- CoPt₂ (Cmcm, No. 63): r2SCAN meta-GGA states at Fermi level with spin-orbit coupling 0.94 per eV per atom, cohesive energy with spin-orbit coupling 5.00 eV/atom
- MgH₂P₂O₆·4H₂O (P1̄, No. 2): r2SCAN+rVV10 energy above hull 37 meV/atom, cohesive energy 4.22 eV/atom, density 2.05 g/cm³